HSE06 run on SiO2 on the {0001} faces of 4H-SiC (structural model 4), C atom (bonded to 3 Si at 1.96 to 1.97 Å; 0.0 Å from the defect's centre; 0.4 Å into the amorphous SiO2 from the interface at the Si face (0001) of 4H-SiC) at a C dangling bond (backed by three Si, a C adatom on the hollow site) (charge 0; spin moment 1 μB; 0.4 Å into the amorphous SiO2 from the interface at the Si face (0001) of 4H-SiC) in a stack (remark: one small model of the interface) finished: IAO partial charge on C in the ground state = -0.68 e